Calculated properties

r2SCAN meta-GGA run on CdCaO2 (space group #115) finished: mean electron mass = 0.33 electron masses
DFT-LDA run on matlockite-type BiOBr finished: mean electron mass = 0.37 electron masses
WC run on rhombohedral Al4C3, +3% biaxial strain in the (0001) plane, other dimensions held (remark: doubtful) finished: mean electron mass = 0.32 electron masses
DFT (PBE) run on GaTaC2 (space group #160) finished: mean electron mass = 0.45 electron masses
vdW-DF run on CaVAsO6 (space group #8) finished: mean electron mass = 5.16 electron masses
r2SCAN meta-GGA run on spinel CdY2Se4 (space group #227) finished: mean electron mass = 0.20 electron masses
WC run on ordered W0.5Mo0.5Se2, nanosheet, +3% biaxial strain in its plane finished: mean electron mass = 0.37 electron masses
PBE+D3 run on Na5AgF6 (space group #10) finished: mean electron mass = 0.69 electron masses
DFT (PBEsol) run on CSi3O8 (space group #42) finished: mean electron mass = 0.62 electron masses
DFT (PBEsol) run on CuGaI4 (space group #82), +2.25% biaxial strain in the (001) plane (remark: doubtful) finished: mean electron mass = 0.89 electron masses
DFT (PBE) run on Cs2AgSbCl6 double perovskite finished: mean electron mass = 0.36 electron masses
PBE+D3(BJ) run on ordered InTe0.25Se0.25S0.5 (space group #6) finished: mean electron mass = 0.26 electron masses
r²SCAN+rVV10 run on MnZnS2 (space group #8) (remark: doubtful) finished: mean electron mass = 0.27 electron masses
PBE+D3 run on Sn3GeSi2N8 (space group Pm), -2.4% biaxial strain in the (001) plane finished: mean electron mass = 0.25 electron masses
mBJ run on SnZn3Hf4O12 (space group #204) finished: mean electron mass = 1.09 electron masses
DFT-LDA run on SbI3 (space group #173) finished: mean electron mass = 0.44 electron masses
LAK run on ordered Sn0.25Si0.75O2 (space group #143), at 1.5 GPa finished: mean electron mass = 0.66 electron masses
DFT (PBEsol) run on TaNb2AsO10 (space group P-4), on the lattice of TaNb2VO10 (remark: doubtful) finished: mean electron mass = 0.55 electron masses
DFT (PBEsol) run on ZrGeSi2O8 (space group #12) finished: mean electron mass = 0.86 electron masses
GLLB-SC run on LiNCO (space group R3m) finished: mean electron mass = 0.69 electron masses
DFT (PBEsol) run on pseudobrookite MgTi2O5 (remark: doubtful) finished: mean electron mass = 1.77 electron masses
DFT (PBEsol) run on LuScSi2O7 (space group #5), +1.5% biaxial strain in the (001) plane (remark: doubtful) finished: mean electron mass = 0.99 electron masses
DFT (PBE) run on Cu2ScAlO4 (space group #12) finished: mean electron mass = 0.64 electron masses
DFT-LDA run on Ga4PAs3 (space group Cm) finished: mean electron mass = 0.05 electron masses [measured: GaP0.25As0.75 (alloy, F-43m): electron mass = 0.15 m_e (5.7e+18 carriers per cm³, 300 K, n-type, reflectivity and Faraday rotation)]